Calculated properties

triclinic C12H24N2Te2 in P-1 by rVV10 → electron effective mass 2.77 m_0
orthorhombic intermetallic TiMnIrPt in Pmmm, lattice fixed to that of TiMnCoPt by r²SCAN-L → net spin moment 0.60 μB per atom
trigonal LaInGeN2O2 in P3m1 by MACE-MPA-0 (machine-learned potential) → formation energy -1.07 eV per atom
CdHg3S2Te2 in R3m, +2% uniaxial strain along [1-100], other dimensions held by MACE-MPA-0 (machine-learned potential) → energy difference ΔE with respect to the unstrained lattice 2.390 meV/atom, uniaxial stress (tension positive) 1.177 GPa